Computed values

At the TASK level, interstitially incorporated H close to where the SiO2 film meets the Si(001) substrate in model 3 (depth 8.3 Å in Si (interface 1), bonded to 2 Si in charge state +1 and to 1 Si in charge state -1) (remark: one site in one model; shallow levels aren't counted) shows a stable charge with the Fermi level at the VBM of Si of 1 e and a stable charge with the Fermi level at the CBM of Si of -1 e.

At the r²SCAN level, interstitial H near the interface of Si4O5N2 on Si(001) (4.3 Å into the amorphous Si4O5N2 from interface 1, bonded to 1 N at charge +1, bonded to 1 Si at charge -1) (remark: one site in one model; shallow levels aren't counted) shows a stable charge with the Fermi level at the VBM of Si of 1 e and a stable charge with the Fermi level at the CBM of Si of -1 e.

According to TASK, a two-Si-backed N dangling-bond trap near the Si3N4-on-Si(111) interface (0.8 Å from interface 1 on the amorphous Si3N4 side) (remark: one site in one model; shallow levels aren't counted) has a stable charge with the Fermi level at the VBM of Si of 0.00 e and a stable charge with the Fermi level at the CBM of Si of -1 e.

According to HISS, a Si dangling bond (backed by three Si, a centre of the Pb family) near the interface of HfO2/SiO2 bilayer on Si(110) (0.8 Å deep in Si, interface 1, top SiO2/Si(110) interface) (remark: one site in one model; shallow levels aren't counted) has a stable charge with the Fermi level at the VBM of Si of 1 e and a stable charge with the Fermi level at the CBM of Si of -1 e.